Simulation summary

formula  system  method  remark  energy of the heaped or upright form less the flat-lying form [eV]
2-atom Re cluster on the bare α-Al2O3(0001) surface  non-reacted adsorption configuration  r2SCAN+rVV10  this method missed its lab check; the flat form isn't level  0.78
Sb4/Mo(110)  non-reacted adsorption configuration  RPBE  the same calculation in r2SCAN+rVV10 missed its lab check; a much lower form may have been missed  3.90